- silicon (100)-(2×1) whose dimers each hold one OH and one hydrogen, with all OH on the same side of the row, etch step (*Si)2(*SiH)Si(OH) + HF(g) + H2O(g) → (*Si)(*SiH)SiF(OH) + *SiH + H2O(g) (HF breaking the Si-Si back bond, with H2O as the proton's relay), 1.18 nm² slab cell: HSE06-D3(BJ)//r2SCAN+rVV10 (remark: r2SCAN+rVV10 missed its lab check on barriers; a higher saddle may lie on the way) activation barrier (from the adsorbed state) 1.90 eV, transition-state energy (relative to the separated reactants) 0.53 eV, reverse barrier (from the adsorbed products) 1.79 eV